First-principles data

Compound & Space group & System & Functional & Remark & Result \\
\hline
ZrMoN$_{2}$ & P$\bar{3}$m1, trigonal & - & PBE+SOC & doubtful & DOS within ~0.2 eV of E$_{F}$ 0.317 states/eV per atom \\
Li$_{2}$InSb & P4/mmm, tetragonal & +1.6% (001) biaxial strain & revPBE & - & DOS within ~0.2 eV of E$_{F}$ 0.295 states/eV per atom \\
AlB2-type VB$_{2}$ & - & - & DFT-PBE & - & DOS within ~0.2 eV of E$_{F}$ 0.418 states/eV per atom; average Fermi velocity 4.777 10⁵ m/s \\
CoAl3 & Pm-3m & +1.2% uniaxial strain along [111] & SCAN & - & DOS within ~0.2 eV of E$_{F}$ 0.342 states/eV per atom; average Fermi velocity 5.908 10⁵ m/s \\
TaW$_{2}$ & I4/mmm, tetragonal & - & DFT-PBEsol & - & DOS within ~0.2 eV of E$_{F}$ 0.366 states/eV per atom; average Fermi velocity 8.158 10⁵ m/s \\
GeSi$_{3}$C$_{3}$Sn & P3m1, trigonal & +1.2% (11$\bar{2}$0) biaxial strain & DFT-PBE & - & DOS within ~0.2 eV of E$_{F}$ 0.150 states/eV per atom; total energy per atom referenced to zero strain 3.784 meV atom⁻¹; average in-plane normal stress (+ tensile, − compressive) 3.565 GPa \\
TaWO$_{4}$ & I$\bar{4}$m2, tetragonal & - & vdW-DF-C09 & - & DOS within ~0.2 eV of E$_{F}$ 0.222 states/eV per atom \\
CsCl-type LaAg & - & - & SCAN & - & DOS within ~0.2 eV of E$_{F}$ 0.726 states/eV per atom; average Fermi velocity 5.920 10⁵ m/s \\
LaYOsMg & F$\bar{4}$3m, cubic & - & DFT-PBEsol & - & DOS within ~0.2 eV of E$_{F}$ 0.720 states/eV per atom; average Fermi velocity 4.342 10⁵ m/s \\
AgCuSnBi & P3m1, trigonal & - & DFT-PBEsol & - & DOS within ~0.2 eV of E$_{F}$ 0.393 states/eV per atom; average Fermi velocity 8.606 10⁵ m/s \\
Ru$_{3}$CoAl$_{6}$ & P3m1, trigonal & - & DFT-PBE & - & DOS within ~0.2 eV of E$_{F}$ 0.506 states/eV per atom \\
ordered Hf$_{0.5}$Ti$_{0.5}$NbSi$_{2}$ & R3m, rhombohedral & - & vdW-DF-cx & - & DOS within ~0.2 eV of E$_{F}$ 0.641 states/eV per atom \\
PtCu$_{5}$Al$_{2}$ & R$\bar{3}$m, rhombohedral & 2 GPa & DFT-PBE & - & DOS within ~0.2 eV of E$_{F}$ 0.267 states/eV per atom \\
TiTaW$_{2}$ & Pmmm, orthorhombic & - & DFT-PBEsol & - & DOS within ~0.2 eV of E$_{F}$ 1.181 states/eV per atom; average Fermi velocity 4.723 10⁵ m/s \\
half-Heusler CuCdSb & - & - & DFT (LDA) & - & DOS within ~0.2 eV of E$_{F}$ 0.293 states/eV per atom; average Fermi velocity 8.955 10⁵ m/s \\
SbBN$_{2}$ & R3m, rhombohedral & lattice fixed to that of AlBN$_{2}$ & DFT-PBE & - & DOS within ~0.2 eV of E$_{F}$ 0.139 states/eV per atom \\
Fe2CoPd2Ni & Amm2 & -1.5% uniaxial strain along [010] & DFT-PBE & - & DOS within ~0.2 eV of E$_{F}$ 0.792 states/eV per atom; spin polarization around the Fermi energy -64.21 %; highest spin moment of any atom 2.954 Bohr magnetons; total energy per atom referenced to zero strain 1.088 meV atom⁻¹; uniaxial stress (tension positive) -1.706 GPa \\
Ti$_{2}$PdCoSi$_{4}$ & Pm, monoclinic & - & WC & - & DOS within ~0.2 eV of E$_{F}$ 0.370 states/eV per atom \\
WReSSe$_{3}$ & - & 2D sheet, biaxial in-plane strain ε = -1.5% & DFT-PBEsol & - & DOS within ~0.2 eV of E$_{F}$ 0.380 states/eV per atom; total energy per atom referenced to zero strain 5.573 meV atom⁻¹; average in-plane stress (tensile positive) -2.004 N/m \\
SiGa & Fm-3m & - & LDA+SOC & - & DOS within ~0.2 eV of E$_{F}$ 0.405 states/eV per atom; average Fermi velocity 13.54 10⁵ m/s \\
ZrAgZnC$_{2}$ & I$\bar{4}$m2, tetragonal & 6 GPa & DFT (LDA) & - & DOS within ~0.2 eV of E$_{F}$ 0.407 states/eV per atom \\
antiperovskite La3InN & Pm-3m & at 1 GPa & DFT-PBE & - & DOS within ~0.2 eV of E$_{F}$ 0.513 states/eV per atom \\
Nb$_{2}$Mo$_{4}$IrPt & Pm, monoclinic & uniaxial strain ∥ [010]: -1.6% & DFT-r2SCAN & - & DOS within ~0.2 eV of E$_{F}$ 1.002 states/eV per atom; total energy per atom referenced to zero strain 5.693 meV atom⁻¹; uniaxial stress (tension positive) -7.067 GPa \\
PdNiGe$_{2}$ & P2$_{1}$/m, monoclinic & under biaxial strain of +1% in the (001) plane, other dimensions fixed & DFT-PBE & - & DOS within ~0.2 eV of E$_{F}$ 0.371 states/eV per atom; total energy per atom referenced to zero strain 2.509 meV atom⁻¹; average in-plane normal stress (+ tensile, − compressive) 2.737 GPa \\
FeBiI & Pmn2$_{1}$, orthorhombic & uniaxial strain ∥ [001]: -1.5% & DFT-PBEsol & - & DOS within ~0.2 eV of E$_{F}$ 0.792 states/eV per atom; spin polarization around the Fermi energy -48.55 %; highest spin moment of any atom 1.796 Bohr magnetons \\
Mn$_{3}$CuAu$_{2}$Sn$_{2}$ & Amm2, orthorhombic & - & rSCAN & - & DOS within ~0.2 eV of E$_{F}$ 0.539 states/eV per atom; spin polarization around the Fermi energy -43.87 %; highest spin moment of any atom 3.728 Bohr magnetons \\
HfSe$_{2}$ & P6$_{3}$/mmc, hexagonal & - & DFT (LDA) & doubtful & DOS within ~0.2 eV of E$_{F}$ 0.189 states/eV per atom \\
TiPtIr2Si4 & Pm & - & DFT-PBEsol & - & DOS within ~0.2 eV of E$_{F}$ 0.429 states/eV per atom \\
FeB-type MnB & Pnma, orthorhombic & NSP calculation & DFT-PBE & - & DOS within ~0.2 eV of E$_{F}$ 1.194 states/eV per atom \\
perovskite SrVO$_{3}$ & - & 12 GPa & PBE+U & - & DOS within ~0.2 eV of E$_{F}$ 0.260 states/eV per atom; spin polarization around the Fermi energy 100 % \\
HfNb$_{4}$C$_{5}$ & R$\bar{3}$m, rhombohedral & -1.2% (0001) biaxial strain & r²SCAN+rVV10 & doubtful & DOS within ~0.2 eV of E$_{F}$ 0.256 states/eV per atom \\
YHF & F$\bar{4}$3m, cubic & 12 GPa & DFT-r2SCAN & - & DOS within ~0.2 eV of E$_{F}$ 0.349 states/eV per atom; average Fermi velocity 4.950 10⁵ m/s \\